Simulation summary

Within r²SCAN, ScFe4Ga4Al4 (space group I4/mmm) (remark: doubtful) is found to have an elastic stiffness c44 of 68.35 GPa and a Poisson's ratio (Voigt–Reuss–Hill average) of 0.200.
Within PET-MAD-S 1.6 (machine-learned potential), CaMg2CdTe4 (space group I4/mmm) is found to have an elastic stiffness c44 of 25.71 GPa, a max. Γ phonon freq. (computed cell) of 210.4 1/cm, a Poisson's ratio (Voigt–Reuss–Hill average) of 0.248, a polycrystalline longitudinal sound velocity of 3.990 km/s, a polycrystalline shear wave velocity of 2.310 km/s and a θ_D from elastic constants of 249.6 K.
Within MACE-MPA-0 (machine-learned potential), Ti6Si2C (space group P-62m) is found to have an elastic stiffness c44 of 108.5 GPa, a max. Γ phonon freq. (computed cell) of 319.8 1/cm, a formation energy referenced to the P-62m phases of Ti2Si and Ti2C of -50.76 meV per atom, a Poisson's ratio (Voigt–Reuss–Hill average) of 0.280, a polycrystalline longitudinal sound velocity of 7.169 km/s and a polycrystalline shear wave velocity of 3.964 km/s.
Within GGA-PBEsol, YScN2 (space group I4_1/amd) is found to have an elastic stiffness c44 of 133.2 GPa, a Poisson's ratio (Voigt–Reuss–Hill average) of 0.206, a polycrystalline longitudinal sound velocity of 8.390 km/s, a polycrystalline shear wave velocity of 5.104 km/s and a θ_D from elastic constants of 718.1 K.
Within PET-OMat-S (machine-learned potential), Fe2Co4CGe2 (space group I4/mmm) is found to have an elastic stiffness c44 of 101.2 GPa, a Poisson's ratio (Voigt–Reuss–Hill average) of 0.291, a polycrystalline longitudinal sound velocity of 6.081 km/s, a polycrystalline shear wave velocity of 3.303 km/s and a θ_D from elastic constants of 498.9 K.
Within GGA-PBEsol, Sc2RuBi (space group P4/mmm) is found to have an elastic stiffness c44 of 7.72 GPa and a Poisson's ratio (Voigt–Reuss–Hill average) of 0.387.
TiNb2Cu12 (space group I4/m) was studied in PET-OMat-S (machine-learned potential), where its elastic stiffness c44 equals 41.82 GPa, its max. Γ phonon freq. (computed cell) equals 256.6 1/cm, its formation energy referenced to the I4/m phases of NbCu4 and TiCu4 equals 1.659 meV per atom, its Poisson's ratio (Voigt–Reuss–Hill average) equals 0.411, its polycrystalline longitudinal sound velocity equals 4.605 km/s and its polycrystalline shear wave velocity equals 1.786 km/s.
Within MACE-MPA-0 (machine-learned potential), Ag2AlBSe4 (space group I-4) is found to have an elastic stiffness c44 of 18.84 GPa, a Poisson's ratio (Voigt–Reuss–Hill average) of 0.375, a polycrystalline longitudinal sound velocity of 3.893 km/s, a polycrystalline shear wave velocity of 1.740 km/s and a θ_D from elastic constants of 207.0 K.